Calculated properties

Task: estimate the r2SCAN+rVV10 result for AgBaTeF in No. 129.
Answer: D$_{calc}$ 6.63 g/cm3, decomposition energy (negative if stable) -56 meV per atom and E$_{coh}$ 4.39 eV atom⁻¹

Task: estimate the DFT (r2SCAN) result for the tellurium interstitial in Hf$_{11}$N$_{12}$ in No. 2.
Answer: E$_{bind}$ (single Te interstitial) -6.04 eV, relaxation volume Ω$_{rel}$ of an interstitial tellurium atom 18.4 Å3 and change in total magnetization of the cell upon insertion of one Te atom 0.00 Bohr magnetons